First-principles data

- the reaction Al(C2H5)Cl2* → AlCl2* + C2H5* on Al-terminated Ni2Al3(10-11): harmonic transition-state theory on rev-vdW-DF2 (remark: this method missed its lab check on barriers) lg(k_fwd/s⁻¹) at 200 °C 3.5, lg(k_fwd/s⁻¹) at 300 °C 5.0, lg(k_fwd/s⁻¹) at 400 °C 6.1, common logarithm of the rate constant of the back reaction in s⁻¹ per site, at 300 °C and unit coverages 6.6, common logarithm of the reaction probability per molecule striking the surface from the gas at 300 °C 0.0
- reaction Ru(CH3)Cp(CO)2* → Ru(CH3)(CO)2* + (Cp)* on Ru(0001) precovered with 6.3 CH3 per nm², A = 1.59 nm²: harmonic transition-state theory on optB88-vdW//rev-vdW-DF2 (remark: the same calculation in rev-vdW-DF2 missed its lab check on clean surfaces' barriers; the layer rearranges into a higher form than its reference, and a lower one may exist; the search may have missed a lower arrangement of the layer; a lower path may have been missed; only an estimate, as no saddle converged; may be too fast, as any rise to the separated fragments isn't counted) lg(k_fwd/s⁻¹) at 200 °C -5.0, lg(k_fwd/s⁻¹) at 300 °C -1.7, lg(k_fwd/s⁻¹) at 400 °C 0.6, log10 of the reactive sticking coefficient at 300 °C, neglecting site blocking by the layer -9.9
- surface reaction W(CH3)2(CH)_ads → W(CH3)(CH)_ads + CH3_ads over W(110): harmonic transition-state theory on RPBE//rev-vdW-DF2 (remark: an earlier saddle may be higher) lg(k_fwd/s⁻¹) at 200 °C 6.3, lg(k_fwd/s⁻¹) at 300 °C 7.4, lg(k_fwd/s⁻¹) at 400 °C 8.2, common logarithm of the rate constant of the back reaction in s⁻¹ per site, at 300 °C and unit coverages 7.6
- the reaction Cu(CH3C(O)CHC(CH2)O)* → Cu* + CH3C(O)CHC(CH2)O* on Al/Cu-terminated θ-CuAl2(101): harmonic transition-state theory on optB88-vdW//rev-vdW-DF2 (remark: the same calculation in rev-vdW-DF2 missed its lab check on barriers; no saddle, as the path falls straight to the products) lg(k_fwd/s⁻¹) at 200 °C 10.6, lg(k_fwd/s⁻¹) at 300 °C 10.9, lg(k_fwd/s⁻¹) at 400 °C 11.2, common logarithm of the rate constant of the back reaction in s⁻¹ per site, at 300 °C and unit coverages 8.5
- SiF2CH3* scission to SiFCH3* + F* on Si-terminated ZrSi2 (021) (axis convention c < a < b): harmonic transition-state theory on optB88-vdW//rev-vdW-DF2 (remark: the same calculation in rev-vdW-DF2 missed its lab check on barriers) lg(k_fwd/s⁻¹) at 200 °C 1.0, lg(k_fwd/s⁻¹) at 300 °C 3.0, lg(k_fwd/s⁻¹) at 400 °C 4.4, common logarithm of the rate constant of the back reaction in s⁻¹ per site, at 300 °C and unit coverages 4.2
- reaction AlCl* → Al* + Cl* on Al/Rh-terminated RhAl(110) precovered with 4.9 AlCl per nm², A = 1.01 nm²: harmonic transition-state theory on RPBE//rev-vdW-DF2 (remark: the barrier may be too high, as the path starts above the reactants' lowest state) lg(k_fwd/s⁻¹) at 200 °C -7.4, lg(k_fwd/s⁻¹) at 300 °C -4.0, lg(k_fwd/s⁻¹) at 400 °C -1.6
- surface step Zn(hfac)* → Zn* + hfac* on Cu(111), hfac: hexafluoroacetylacetonate: harmonic transition-state theory on optB88-vdW//rev-vdW-DF2 (remark: the same calculation in rev-vdW-DF2 missed its lab check on barriers; only an estimate, as no saddle converged) lg(k_fwd/s⁻¹) at 200 °C 1.9, lg(k_fwd/s⁻¹) at 300 °C 3.8, lg(k_fwd/s⁻¹) at 400 °C 5.1, common logarithm of the rate constant of the back reaction in s⁻¹ per site, at 300 °C and unit coverages 9.5
- IrCl(CO)3(ads) → Ir(CO)3(ads) + Cl(ads) on Ir(111) at a Zn precoverage of 15.5 nm⁻², A = 1.03 nm²: harmonic transition-state theory on optB88-vdW//rev-vdW-DF2 (remark: the same calculation in rev-vdW-DF2 missed its lab check on clean surfaces' barriers; it may split as it lands; DFT didn't follow the whole path; may be too fast, as any rise to the separated fragments isn't counted) lg(k_fwd/s⁻¹) at 200 °C 10.7, lg(k_fwd/s⁻¹) at 300 °C 11.1, lg(k_fwd/s⁻¹) at 400 °C 11.3
- adsorbed Si2H6 → adsorbed SiH3SiH2 + adsorbed H on Co/Si-terminated CoSi(100) bearing 2.6 acac ligands per nm², 1.56 nm² cell, acac: acetylacetonate: harmonic transition-state theory on rev-vdW-DF2 (remark: this method missed its lab check on clean surfaces' barriers; the surface itself rearranges; the layer rearranges into a higher form than its reference, and a lower one may exist; it may split as it lands) lg(k_fwd/s⁻¹) at 200 °C 10.5, lg(k_fwd/s⁻¹) at 300 °C 11.0, lg(k_fwd/s⁻¹) at 400 °C 11.3
- SiCl3N(CH3)2* dissociation into N(CH3)2* and SiCl3* on the Co/Si-terminated CoSi2(110) surface: harmonic transition-state theory on optB88-vdW//rev-vdW-DF2 (remark: the same calculation in rev-vdW-DF2 missed its lab check on barriers; DFT didn't follow the whole path) lg(k_fwd/s⁻¹) at 200 °C 5.3, lg(k_fwd/s⁻¹) at 300 °C 6.5, lg(k_fwd/s⁻¹) at 400 °C 7.3, common logarithm of the rate constant of the back reaction in s⁻¹ per site, at 300 °C and unit coverages -0.5, common logarithm of the reaction probability per molecule striking the surface from the gas at 300 °C -3.9
- reaction Ni(CH2CHCH2)(Cp)* → Ni(Cp)* + CH2CHCH2* on Ni-terminated δ-Ni2Si(100) (axes b < a < c) precovered with 22.9 Ni per nm², A = 1.05 nm²: harmonic transition-state theory on optB88-vdW//rev-vdW-DF2 (remark: the same calculation in rev-vdW-DF2 missed its lab check on clean surfaces' barriers; an adsorbate's ring lies on the surface, and has nearly left its metal; an adsorbed state may be short-lived; the barrier may be too high, as the path starts above the reactants' lowest state; the program warned about an electronic state; no saddle was found on the path; may be too fast, as any rise to the separated fragments isn't counted) lg(k_fwd/s⁻¹) at 200 °C 10.1, lg(k_fwd/s⁻¹) at 300 °C 10.8, lg(k_fwd/s⁻¹) at 400 °C 11.2
- C2H6(a) → 2 CH3(a) over Pt(111): harmonic transition-state theory on r2SCAN+rVV10//rev-vdW-DF2 (remark: the same calculation in rev-vdW-DF2 missed its lab check on barriers) lg(k_fwd/s⁻¹) at 200 °C -11.4, lg(k_fwd/s⁻¹) at 300 °C -7.4, lg(k_fwd/s⁻¹) at 400 °C -4.6, common logarithm of the rate constant of the back reaction in s⁻¹ per site, at 300 °C and unit coverages -9.6, common logarithm of the reaction probability per molecule striking the surface from the gas at 300 °C -18.2
- the reaction SiH2Cl2* → SiHCl2* + H* on Si-terminated MnP-type RhSi(011) (axes b < a < c) precovered with 8.8 Cl per nm², 1.58 nm² cell: harmonic transition-state theory on r2SCAN+rVV10//rev-vdW-DF2 (remark: the same calculation in rev-vdW-DF2 missed its lab check on clean surfaces' barriers) lg(k_fwd/s⁻¹) at 200 °C 2.0, lg(k_fwd/s⁻¹) at 300 °C 3.7, lg(k_fwd/s⁻¹) at 400 °C 4.8, log10 of the reactive sticking coefficient at 300 °C, neglecting site blocking by the layer -9.6
- reaction AlH3(N(CH3)3)* → AlH2(N(CH3)3)* + H* on Al-terminated RuAl(100) precovered with 3.1 (Cp) per nm², A = 1.61 nm²: harmonic transition-state theory on optB88-vdW//rev-vdW-DF2 (remark: the same calculation in rev-vdW-DF2 missed its lab check on clean surfaces' barriers; may be too fast, as any rise to the separated fragments isn't counted) lg(k_fwd/s⁻¹) at 200 °C 1.3, lg(k_fwd/s⁻¹) at 300 °C 3.5, lg(k_fwd/s⁻¹) at 400 °C 5.1, log10 of the reactive sticking coefficient at 300 °C, neglecting site blocking by the layer -4.7
- Rh(CH2CHCH2)(CO)2* → Rh(CH2CHCH2)(CO)* + CO* on CH2CHCH2/Rh(111) (CH2CHCH2 precoverage = 2.0 nm⁻²), A = 1.01 nm²: harmonic transition-state theory on RPBE//rev-vdW-DF2 (remark: no saddle, as the path falls straight to the products; may be too fast, as any rise to the separated fragments isn't counted) lg(k_fwd/s⁻¹) at 200 °C 12.6, lg(k_fwd/s⁻¹) at 300 °C 12.5, lg(k_fwd/s⁻¹) at 400 °C 12.5, log10 of the reactive sticking coefficient at 300 °C, neglecting site blocking by the layer 0.0
- Ta(CH3O)4(NH2)* → Ta(CH3OH)(CH3O)3(NH)* on the N-terminated ε-TaN(10-11) surface: harmonic transition-state theory on RPBE//rev-vdW-DF2 (remark: a bond is so stretched that an adsorbate may be little more than its pieces) lg(k_fwd/s⁻¹) at 200 °C 3.6, lg(k_fwd/s⁻¹) at 300 °C 5.1, lg(k_fwd/s⁻¹) at 400 °C 6.2
- the reaction NiCp(NO)* → Ni(NO)* + (Cp)* on Ni/Si-terminated NiSi(111) precovered with 5.2 Cl per nm², 1.16 nm² cell: harmonic transition-state theory on rev-vdW-DF2 (remark: this method missed its lab check on clean surfaces' barriers; the layer rearranges into a higher form than its reference, and a lower one may exist; the saddle has no imaginary mode on a rigid slab; the surface itself rearranges; the search may have missed a lower arrangement of the layer; a lower path may have been missed; DFT didn't follow the whole path; may be too fast, as any rise to the separated fragments isn't counted) lg(k_fwd/s⁻¹) at 200 °C -8.7, lg(k_fwd/s⁻¹) at 300 °C -5.0, lg(k_fwd/s⁻¹) at 400 °C -2.4
- decomposition of CH3C(O)CHC(CH2)O* to CH2C(O)CHC(CH2)O* and H* on the Sc/Si-terminated (010) surface of ScSi indexed with c < a < b: harmonic transition-state theory on RPBE//rev-vdW-DF2 lg(k_fwd/s⁻¹) at 200 °C 3.2, lg(k_fwd/s⁻¹) at 300 °C 4.8, lg(k_fwd/s⁻¹) at 400 °C 5.9, common logarithm of the rate constant of the back reaction in s⁻¹ per site, at 300 °C and unit coverages 4.9
- the reaction CH3OH* → CH3* + OH* on Mo(321) precovered with 9.0 CO per nm², 1.11 nm² cell: harmonic transition-state theory on rev-vdW-DF2 (remark: this method missed its lab check on clean surfaces' barriers; the layer has a lower arrangement that the search missed; the search may have missed a lower arrangement of the layer; the barrier may be too low, as DFT didn't follow the whole path) lg(k_fwd/s⁻¹) at 200 °C -1.3, lg(k_fwd/s⁻¹) at 300 °C 1.4, lg(k_fwd/s⁻¹) at 400 °C 3.3, log10 of the reactive sticking coefficient at 300 °C, neglecting site blocking by the layer -5.7
- elementary step ScBr3* → ScBr2* + Br* on Al3Sc(111) (Al/Sc termination, CH3 precoverage 8.6 nm⁻²), A = 1.16 nm²: harmonic transition-state theory on r2SCAN+rVV10//rev-vdW-DF2 (remark: the same calculation in rev-vdW-DF2 missed its lab check on clean surfaces' barriers; the layer rearranges into a higher form than its reference, and a lower one may exist; the barrier may be too high, as the path starts above the reactants' lowest state; the saddle has no imaginary mode on a rigid slab; may be too fast, as any rise to the separated fragments isn't counted) lg(k_fwd/s⁻¹) at 200 °C -7.1, lg(k_fwd/s⁻¹) at 300 °C -3.8, lg(k_fwd/s⁻¹) at 400 °C -1.5
- reaction HfH(NH2)CpCl* → HfH(NH2)(Cp)* + Cl* on Hf/N-terminated HfN(100): harmonic transition-state theory on optB88-vdW//rev-vdW-DF2 (remark: the same calculation in rev-vdW-DF2 missed its lab check on barriers) lg(k_fwd/s⁻¹) at 200 °C 9.1, lg(k_fwd/s⁻¹) at 300 °C 9.8, lg(k_fwd/s⁻¹) at 400 °C 10.3, common logarithm of the rate constant of the back reaction in s⁻¹ per site, at 300 °C and unit coverages 10.9
- the reaction Mo((CH3)3CN)(N(CH3)2)* → Mo(N(CH3)2)* + (CH3)3CN* on Mo/Si-terminated tetragonal MoSi2(110): harmonic transition-state theory on optB88-vdW//rev-vdW-DF2 (remark: the same calculation in rev-vdW-DF2 missed its lab check on barriers; no saddle, and the path may rise further) lg(k_fwd/s⁻¹) at 200 °C 2.5, lg(k_fwd/s⁻¹) at 300 °C 4.3, lg(k_fwd/s⁻¹) at 400 °C 5.6, common logarithm of the rate constant of the back reaction in s⁻¹ per site, at 300 °C and unit coverages 6.6
- the reaction Ni(tmeda)Cl2* → Ni(CH3N(CH3)CH2CHN(CH3)CH3)Cl2* + H* on Al/Ni-terminated NiAl(110) precovered with 11.0 H per nm², 1.64 nm² cell, tmeda: tetramethylethylenediamine: harmonic transition-state theory on optB88-vdW//rev-vdW-DF2 (remark: the same calculation in rev-vdW-DF2 missed its lab check on clean surfaces' barriers; the surface itself rearranges; may be too fast, as any rise to the separated fragments isn't counted) lg(k_fwd/s⁻¹) at 200 °C -14.4, lg(k_fwd/s⁻¹) at 300 °C -9.6, lg(k_fwd/s⁻¹) at 400 °C -6.3, log10 of the reactive sticking coefficient at 300 °C, neglecting site blocking by the layer -9.0
- SiI3OCH(CH3)2* dissociation into CH3CH(CH3)O* and SiI3* on the Si/Ti-terminated Ti5Si3(0001) surface: harmonic transition-state theory on RPBE//rev-vdW-DF2 (remark: the program warned about an electronic state; an adsorbate has partly split; it probably has a faster way to split; further bonds break past the saddle) lg(k_fwd/s⁻¹) at 200 °C 7.8, lg(k_fwd/s⁻¹) at 300 °C 8.7, lg(k_fwd/s⁻¹) at 400 °C 9.4